Computed values

## Ca-substituted perovskite SrTiO3 (4 Ca on Sr sites per 8 formula units), disorder represented by one quasirandom cell (P1), (110) film with both in-plane strains at +2%
DFT (LDA) results
remark: not checked against measurements; for one orientation of the dopants
in-plane stress (σxx + σyy)/2 (tensile positive): 6.9 GPa